Crystal  Space group  Theory  Magnetic moment per atom [μ_B/atom]
K<sub>2</sub>MnCl<sub>4</sub>  I-42m  r2SCAN+U  0.71